First-principles data

[DFT (PBE)] Na8Pd9Pb3 (R-3m): calculated density = 6.85 g/cc, energy relative to competing phases = 45 meV per atom, cohesive energy E_c = 2.69 eV atom⁻¹, density of states at the Fermi energy = 0.40 per eV per atom
[r2SCAN+D4] P2H4Cl2 (C2/m): calculated density = 1.76 g/cc, energy relative to competing phases = 56 meV per atom
[r2SCAN+rVV10] KLaCd2S4 (R-3m): calculated density = 4.09 g/cc, energy relative to competing phases = 42 meV per atom, cohesive energy E_c = 3.97 eV atom⁻¹
[r2SCAN meta-GGA] BeB2N2 (P63/mmc): calculated density = 2.76 g/cc, cohesive energy E_c = 5.70 eV atom⁻¹, density of states at the Fermi energy = 0.07 per eV per atom
[DFT (PBE)] PbPtF6 (R-3): calculated density = 7.54 g/cc, energy relative to competing phases = 21 meV per atom, cohesive energy E_c = 3.71 eV atom⁻¹ [experiment: PbPtF6 (BaGeF6 type, R-3m): density 7.98 g/cm³ (powder)]
[r2SCAN+D4] VOF3 (Pmm2): calculated density = 2.08 g/cc [experiment: VOF3 (phase not stated): density 2.459 g/cm³ (293 K, pycnometry)]
[r2SCAN+rVV10] Cs4CrP2Te (P2/m): calculated density = 3.74 g/cc, energy relative to competing phases = 119 meV per atom, cohesive energy E_c = 2.75 eV atom⁻¹
[r2SCAN+U] CoCr2O7 (Cmcm): calculated density = 2.80 g/cc, energy relative to competing phases = 14 meV per atom